DFT results

Cs2InBiBr6 [Fm-3m, cubic] ((001) biaxial strain, ε = -2%) was studied in HSE06, where its calculated smallest direct gap equals 1.001 eV, its hole mass (harmonic mean over directions) equals 0.088 m_e, its energy relative to the unstrained cell equals 3.671 meV/atom and its mean in-plane stress, positive in tension equals -0.873 GPa.
Within HSE06, CaAgTeF [P4/nmm, tetragonal] (uniaxial strain ε = -0.5% along [001]) is found to have a calculated smallest direct gap of 2.174 eV, an energy relative to the unstrained cell of 0.113 meV/atom and a uniaxial stress, positive in tension of -0.255 GPa.
Within rev-vdW-DF2, InAl3Se4 [P63mc] is found to have a calculated smallest direct gap of 1.369 eV.
Within TASK, CsNa3S2 [P-4m2, tetragonal] is found to have a calculated smallest direct gap of 4.720 eV.
PtSi2O4 [P21/c, monoclinic] was studied in HSE06, where its calculated smallest direct gap equals 2.188 eV and its median energy of the optical transitions equals 8.480 eV.
Within HSE06+D3(BJ), TaI3Br [C2/m, monoclinic] is found to have a calculated smallest direct gap of 0.925 eV, a hole mass (harmonic mean over directions) of 0.606 m_e, a shear modulus (Hill average) of 12.79 GPa, a Young's modulus (Hill average) of 31.96 GPa and a Poisson's ratio (Hill average) of 0.249.
Ga3AlP4 [Cm, monoclinic] was studied in HSE06@PBE, where its calculated smallest direct gap equals 2.238 eV.
In2PbZrO6 [R3, rhombohedral] (using the Sc2PbZrO6 cell parameters) was studied in QSGW, where its calculated smallest direct gap equals 5.099 eV and its median energy of the optical transitions equals 9.449 eV.
Within TPSSh, H4SnNCl3 [R3] is found to have a calculated smallest direct gap of 3.502 eV.
TiSTe [P3m1, trigonal] ((0001) plane strained biaxially by +3.6%, remaining dimensions unchanged) was studied in HSE06+D3(BJ), where its calculated smallest direct gap equals 0.413 eV.
Cs2PtC6N6 [P-31m, trigonal] was studied in HSE06, where its calculated smallest direct gap equals 7.339 eV.
Within r²SCAN, Be2Zn3S5 [R3m, rhombohedral] is found to have a calculated smallest direct gap of 3.382 eV.